Computed values

r²SCAN+rVV10 run on TiNbNi2Si4 (P4mm), neutral silicon vacancy (site 2 of 3), 32-atom cell finished: density of states N(E) averaged over approximately EF ± 0.4 eV = 0.595 states/eV per atom
GAM run on MgCrP2O7 (C2) finished: highest spin magnetic moment among all atomic sites = 3.781 μB
GGA-PBEsol run on Mg3SnSe4 (I-42m), (100) facet, 12.3 Å film finished: electron affinity = 4.86 eV
GGA-PBEsol run on SrCaRu4Ga10 (C2/m) (remark: doubtful: the cell and its end members may not have kept one structure) finished: enthalpy of mixing ΔH_mix from the Immm end members SrRu2Ga5 and CaRu2Ga5 = -2.301 meV atom⁻¹
r²SCAN run on Y2Pt2Bi (P4/mbm), (100) facet, 15.8 Å film finished: average nearest-neighbour interatomic distance = 2.880 angstrom, z_max − z_min of the slab's atomic positions = 13.96 angstrom, minimum atomic pair distance r_min = 2.804 angstrom
GGA-PBEsol run on Zr4C2TeSe (P-6m2), (11-20) surface, 5.2 Å film finished: density of states N(E) averaged over approximately EF ± 0.2 eV = 0.532 states/eV per atom
GGA-PBEsol run on TaMnRuGa (F-43m), (110) facet, 8.5 Å film finished: average nearest-neighbour interatomic distance = 2.535 angstrom, z_max − z_min of the slab's atomic positions = 6.858 angstrom, minimum atomic pair distance r_min = 2.437 angstrom
PBEsol+DMFT run on Sr2RhAuN (P4/mmm) finished: maximum dynamically screened moment of a d shell in the paramagnetic state = 0.019 μB, instantaneous d-shell moment (maximum over sites) = 1.140 μB, QP mass enhancement = 1.045
DFT-LDA run on 2H beta-GaSe, nickel-on-selenium substitution, 1 in 16 (remark: doubtful: it includes the strain energy of another functional's geometry) finished: substitution energy = 3.09 eV
HSE06+BSE run on Zn3As2O8 (P-1) finished: reflectance at 589 nm = 9.663 %, optical constant n at 589 nm = 1.902
r²SCAN run on MnFeAl2 (Cmcm), (110) surface, 8.1 Å film (remark: doubtful) finished: workfunction = 4.64 eV
HSE run on K2Ag2TiSe4 (C222), Ba substituting for K, 1 in 8 finished: lattice parameter a = 6.163 angstrom, length of lattice vector b = 13.55 angstrom, c lattice constant = 6.127 angstrom, average distance from the impurity site to the 18 nearest atoms = 3.913 angstrom, lattice volume change on a per-atom basis = -0.854 %
mBEEF run on TaCo4Al5 (P4/mmm), (110) facet, 8.0 Å film finished: density of states N(E) averaged over approximately EF ± 0.2 eV = 0.673 states/eV per atom
MS1 run on Ti2Ta2Ge3Si5 (C2), neutral silicon vacancy (next to 1 Ge, 4 Si, 3 Ta and 2 Ti), 24-atom cell, from the pure elements (remark: doubtful: it includes the strain energy of another functional's geometry) finished: defect formation energy = 1.84 eV
r²SCAN run on Fe3O4 (Amm2) finished: density of states N(E) averaged over approximately EF ± 0.4 eV = 0.298 states/eV per atom, highest spin magnetic moment among all atomic sites = 3.805 μB [observed: Fe3O4 (Fd-3m): ordered moment 3.82 μB (single crystal, for Fe, 298 K, A (tetrahedral) site, 1.2% Ti, room temperature uncertain)]
HSE12s run on YTe2 (P4/nmm), (100) facet, 15.3 Å film (remark: doubtful) finished: density of states N(E) averaged over approximately EF ± 0.2 eV = 0.248 states/eV per atom
HSE run on Ru3PtGeSi3 (P4mm) finished: density of states N(E) averaged over approximately EF ± 0.2 eV = 0.263 states/eV per atom
r²SCAN run on CsNa2TaS4 (I-42m) finished: lattice parameter a = 7.264 angstrom, c lattice constant = 8.986 angstrom
GGA-PBEsol run on RhTe6Br3 (R-3c), sulfur-on-bromine substitution, 1 in 12 (remark: doubtful: the moment doesn't fit the electron count, so bands are partly filled on this k-mesh) finished: calculated largest gap near EF = 0.949 eV, calculated energy of the lowest unoccupied state relative to the highest occupied state = 0.000 eV
r²SCAN+D3(BJ)-ATM run on Ag9Zn2Al (P4/mmm) finished: density of states N(E) averaged over approximately EF ± 0.4 eV = 0.273 states/eV per atom
SevenNet-l3i5 (machine-learned potential) run on ZrCo2P2 (P-3m1), (11-20) facet, 3.6 Å film finished: γ_surf = 1.70 J/m2
GGA-PBEsol run on SrCaF2 (R-3m), oxygen-on-fluorine substitution, 25% O (remark: doubtful: the average over energy may be far from the value at the Fermi level itself, and can even change the other way) finished: density of states N(E) averaged over approximately EF ± 0.4 eV = 0.263 states/eV per atom
HSE run on Hf5Mo5Ge6 (P321), Bi substituting for Ge (next to 2 Ge, 5 Hf and 4 Mo), 1 in 12 (remark: doubtful: the average over energy may be far from the value at the Fermi level itself, and can even change the other way) finished: density of states N(E) averaged over approximately EF ± 0.4 eV = 0.487 states/eV per atom
r²SCAN run on NaTlO2 (I41/amd), mercury-on-sodium substitution, 1 in 8 finished: substitution energy = 3.07 eV
r²SCAN run on Ti2MoGe6 (C222), (001) facet, 6.7 Å film finished: density of states N(E) averaged over approximately EF ± 0.2 eV = 0.854 states/eV per atom
rSCAN run on YSeO3F (P21/c) finished: calculated energy gap = 4.88 eV
HSE run on CaAuZn3 (Cmcm), (110) facet, 15.3 Å film finished: calculated energy gap = 0.00 eV
HSE run on Mg3RhAl3Si2 (P-62m), (10-10) facet, 17.4 Å film finished: calculated energy gap = 0.00 eV
r²SCAN run on Ag3Cu2Al5 (Cm), gallium-on-aluminum substitution (next to 1 Ag, 6 Al and 5 Cu), 1 in 15 finished: substitution energy = 0.21 eV
MACE-MPA-0 (machine-learned potential) run on Ga5PAs3Sb (R3m), bismuth-on-arsenic substitution (site 1 of 3), 1 in 12 finished: substitution energy = 1.10 eV
r²SCAN+D3(BJ) run on HfZrS3Te (P2/m) finished: lattice parameter a = 6.444 angstrom, length of lattice vector b = 3.714 angstrom, c lattice constant = 12.58 angstrom
PBEsol+DMFT run on Ba2MoWO6 (Fm-3m) finished: maximum dynamically screened moment of a d shell in the paramagnetic state = 1.681 μB, instantaneous d-shell moment (maximum over sites) = 2.255 μB, QP mass enhancement = 3.512